Simulation summary

Ge2SiP3 (Cm) by SevenNet-l3i5+D3(BJ) (machine-learned potential) → frequency of the lowest Γ-point optical mode (negative values denote imaginary frequencies) 52.97 cm-1
Hg3Zn3STe5 (P3m1) by SevenNet-l3i5+D3(BJ) (machine-learned potential) → ΔHf -0.2 eV atom⁻¹
GaAlNP (Pmm2), neutral gallium vacancy, 32-atom supercell, elemental reference states by PBEsol → ΔEf 2.4 eV
(10-10)-oriented hexagonal close-packed Os surface, slab thickness = 9.4 Å by PBEsol → density of states within about 0.2 eV of the Fermi energy 0.974 states/eV per atom